Computed values

clean Ge(100)-p(2×2) with buckled dimers, reaction ZrCp(NMe2)3 → Zr(C5H5)(NMe2)2* + NMe2* (dissociative adsorption), periodic surface cell, 1.28 nm² by RPBE//r2SCAN+rVV10 (remark: r2SCAN+rVV10 missed its lab check on barriers; a higher saddle may lie on the way; the saddle covers only a later part of the step) → E_a from the start of the path -0.05 eV, TS energy vs. separated reactants 0.40 eV, overall kinetic barrier (largest cumulative energy climb between any state and a later one) 0.45 eV